Computed values

At the hybrid DFT (HSE06) level, Pu2K3O5F2 (#139) shows a calculated least direct gap of 2.84 eV.
According to DFT (r2SCAN), GaNb4C3 (#194) has a permittivity at 633 nm (ε1) of 13 and a permittivity at 633 nm (ε2) of 36.